First-principles data

Within HSEsol, PbMg3Cd4Zn8Se16 (P-4m2) is found to have a calculated band gap including spin-orbit coupling of 1.00 eV, a crystal density of 5.18 g cm⁻³ and a signed distance to the hull of all other phases (positive above) of 58 meV atom⁻¹.
Ba4Pt2HfTiO12 (R-3m) was studied in hybrid DFT (HSE06), where its calculated band gap including spin-orbit coupling equals 2.86 eV.
Within r2SCANh, Ti4Sn14IrSbO40 (P-1) is found to have a calculated band gap including spin-orbit coupling of 1.73 eV, a crystal density of 6.72 g cm⁻³ and a signed distance to the hull of all other phases (positive above) of 20 meV atom⁻¹.
ordered MgSn0.6Si0.4P2 (I-4) was studied in hybrid DFT (HSE06), where its calculated band gap including spin-orbit coupling equals 2.28 eV.
Within B3LYP, Ca15Sn16RuO48 (R3) is found to have a calculated band gap including spin-orbit coupling of 2.33 eV.
ordered Li2Hg0.25Cd0.75S2 (Cmm2) was studied in hybrid DFT (HSE06), where its calculated band gap including spin-orbit coupling equals 2.75 eV.
Within HSEsol, ordered In16SbTe7.5S15.5 (Pmm2) is found to have a calculated band gap including spin-orbit coupling of 1.92 eV, a crystal density of 4.50 g cm⁻³ and a signed distance to the hull of all other phases (positive above) of 48 meV atom⁻¹.
Within hybrid DFT (HSE06), Cs5LaBi4Te10 (Cmcm) is found to have a calculated band gap including spin-orbit coupling of 1.29 eV.
Within hybrid DFT (HSE06), Ba11SrLu23AgO48 (P1) is found to have a calculated band gap including spin-orbit coupling of 1.78 eV.
Li18Zr9AsN17 (P3m1) was studied in hybrid DFT (HSE06), where its calculated band gap including spin-orbit coupling equals 2.23 eV.
Pb8Ti15TcO39N (Cm) (gap: HSE06, wavelength: 589, thickness: 500) was studied in HSE06 (with r2SCAN's spin-orbit coupling added), where its calculated band gap including spin-orbit coupling equals 2.53 eV and its calculated Eg^dir − Eg (with SOC) equals 0.01 eV.
Within hybrid DFT (HSE06), Bi2VSbO6(SeO4)2 (P-31c) is found to have a calculated band gap including spin-orbit coupling of 1.87 eV.